Computed values

Hf on Al's site next to Hf on Al's site in α-Al2O3 (R-3c) (charge 0, spin 1, about Ci symmetry, nucleus: Al with 6 O at 1.77 to 2.03 Å, 3.32 Å from the atom with the most spin, mean of 2 alike) was studied in DD-PBE0 on HSE06 geometries (remark: the ground state is unsure; the isotropic part lacks core polarization), where its a_iso(²⁷Al) equals 13.9 MHz and its ²⁷Al anisotropic hyperfine constant b (A∥ = a + 2b) equals 0.92 MHz. Within DD-PBE0 on HSE06 geometries, the S_N-Ti_Al complex in wurtzite AlN (P6_3mc) (charge +1, spin 1/2, about Cs symmetry, nucleus: Al with 4 N at 1.85 to 1.94 Å, 2.72 Å from the atom with the most spin) (remark: the isotropic part lacks core polarization) is found to have an a_iso(²⁷Al) of -2.05 MHz and a ²⁷Al anisotropic hyperfine constant b (A∥ = a + 2b) of 0.86 MHz.